{"compound": "cubic Rh", "space_group": "Fm-3m", "system": "decohesion at a (111) layer of vanadium atoms substituting for rhodium, V coverage 4.0 atoms nm⁻² or 1 per 4 primitive 1×1 cells, no net cell charge, cleavage through a 2.19 Å interlayer gap", "method": "RPBE on rescaled r2SCAN geometries", "remark": "the same calculation in r2SCAN missed its lab check; may be of another magnetic state", "segregation energy per V atom from the bulk to the relaxed fracture surface (negative for an embrittler) [eV]": 0.49, "relative change in relaxed W_sep vs. the pure crystal [%]": 8.3}
{"compound": "tetragonal MoSi2", "space_group": "I4/mmm", "system": "decohesion at a (001) layer of vanadium atoms substituting for molybdenum, C11b structure, V sheet of 2.44 nm⁻² or 1 per 4 primitive surface cells, uncharged cell, fracture plane between atomic layers spaced 1.33 Å, Si outermost on each face", "method": "RPBE on rescaled r2SCAN geometries", "remark": "not checked against measurements", "segregation energy per V atom from the bulk to the relaxed fracture surface (negative for an embrittler) [eV]": -0.13, "relative change in relaxed W_sep vs. the pure crystal [%]": -1.2, "ideal work of separation to form two relaxed surfaces [J/m^2]": 4.29}